DFT results

SnPbCd₂Br₄I₄ [P1̄, No. 2], (100) plane strained biaxially by +0.75% | r²SCAN+rVV10+SOC | hole effective mass (harmonic mean over directions): 1.181 mₑ
W₃C₂ [Cmcm, No. 63] | DFT (r2SCAN) | softest optical mode frequency at q = 0 (negative if unstable): 41.27 cm⁻¹
LaZnPS [R3̄m, No. 166] | DFT (PBEsol) | elastic constant C44: 33.60 GPa | Poisson's ratio from the Hill-averaged bulk and shear moduli: 0.323 | longitudinal sound velocity vl (polycrystalline): 4.534 km s⁻¹ | transverse sound velocity vt of the polycrystalline aggregate: 2.316 km s⁻¹ | Debye characteristic temperature from elastic data: 274.5 K
La3Zn2Sn2 [Immm] | DFT (r2SCAN) | length of lattice vector a: 4.475 Å | cell parameter along the b axis: 4.629 Å | lattice constant c: 19.38 Å | volumetric mass density: 6.493 g/cm3 | mean distance to the closest neighbouring atom: 2.889 Å